Calculated properties

ZrNbSi2 (R-3m) was studied in PBEsol+SOC, where its density of states N(E) averaged over approximately E_F ± 0.2 eV equals 0.546 states/eV per atom and its Fermi-surface average of v_F equals 3.806 10⁵ m/s.
Within r2SCAN, Ti2MoCN2 (I4/mmm) is found to have a density of states N(E) averaged over approximately E_F ± 0.2 eV of 0.395 states/eV per atom, a modulus of rigidity (Hill average) of 187.8 GPa, a Hill-averaged Young's modulus of 468.5 GPa, an elastic modulus C11 of 590.7 GPa, an elastic modulus C12 of 240.2 GPa and an elastic modulus C13 of 130.4 GPa.
TaWN2 (P-6m2) was studied in PBEsol, where its density of states N(E) averaged over approximately E_F ± 0.2 eV equals 0.402 states/eV per atom, its Fermi-surface average of v_F equals 5.626 10⁵ m/s, its free-carrier plasma energy averaged over all directions equals 5.957 eV, its ω_p (basal plane) equals 5.936 eV, its ħω_p,c equals 5.999 eV and its orientation-averaged ρλ product equals 8.393 10⁻¹⁶ Ω m².
Within LDA, hcp zirconium is found to have a density of states N(E) averaged over approximately E_F ± 0.2 eV of 1.039 states/eV per atom and a Fermi-surface average of v_F of 3.445 10⁵ m/s.
Within r2SCAN, Ti3NbCN3 (P4mm) is found to have a density of states N(E) averaged over approximately E_F ± 0.2 eV of 0.388 states/eV per atom.
WC-type tantalum(IV) carbide was studied in PBE, where its density of states N(E) averaged over approximately E_F ± 0.2 eV equals 0.823 states/eV per atom and its Fermi-surface average of v_F equals 3.663 10⁵ m/s.
Within r2SCAN, LaIrSi3 (I4mm) (+2% (001) biaxial strain) is found to have a density of states N(E) averaged over approximately E_F ± 0.2 eV of 0.321 states/eV per atom, a strain energy of 10.24 meV/atom and an average in-plane stress (σ_xx + σ_yy)/2 (tensile > 0) of 4.367 GPa.
Within r2SCAN, δ-AuSn (P63/mmc) (+0.8% (11-20) biaxial strain) is found to have a density of states N(E) averaged over approximately E_F ± 0.2 eV of 0.320 states/eV per atom, a Fermi-surface average of v_F of 11.88 10⁵ m/s, a free-carrier plasma energy averaged over all directions of 7.397 eV, an orientation-averaged ρλ product of 11.25 10⁻¹⁶ Ω m², a strain energy of 1.028 meV/atom and an average in-plane stress (σ_xx + σ_yy)/2 (tensile > 0) of 0.816 GPa.